r²SCAN gives B1 YSb (in the unit cell of YBi) a Poisson's ratio (Hill average) of 0.216, a longitudinal speed of sound in a polycrystal of 4.245 km/s, a transverse speed of sound in a polycrystal of 2.556 km/s and an elastic Debye temperature of 266.2 K.
GGA-PBE gives Sr$_{6}$N$_{2}$BiAs [Fm-3m] (in the unit cell of Sr$_{6}$N$_{2}$BiSb) a Poisson's ratio (Hill average) of 0.161, a longitudinal speed of sound in a polycrystal of 4.269 km/s, a transverse speed of sound in a polycrystal of 2.714 km/s and an elastic Debye temperature of 290.1 K.